{"formula": "RbCrTe2", "sg": "C2/c, no. 15", "xc": "DFT (r2SCAN)", "mean bond length between the Te site and its 2 nearest neighbours [Å]": 2.609}
{"formula": "In2AlGaTe4", "sg": "Cm, no. 8", "xc": "DFT-PBEsol", "mean bond length between the Te site and its 2 nearest neighbours [Å]": 2.648}
{"formula": "silicon ditelluride", "sg": "P21/c, no. 14", "xc": "DFT (r2SCAN)", "mean bond length between the Te site and its 2 nearest neighbours [Å]": 2.535}
{"formula": "C4H9NO4Te", "sg": "Pc", "xc": "HSE06+D3", "mean bond length between the Te site and its 2 nearest neighbours [Å]": 2.127}